Calculated properties

r²SCAN gives Cu2HgSnTe4 (I-42m) (+2.25% biaxial strain in the (001) plane, other dimensions held) an E_strain of 9.460 meV per atom and an average in-plane stress (tensile positive) of 2.111 GPa.
r²SCAN gives damiaoite (In2Pt) ((111) biaxial strain, ε = +2.4%) (remark: doubtful) an E_strain of 10.36 meV per atom.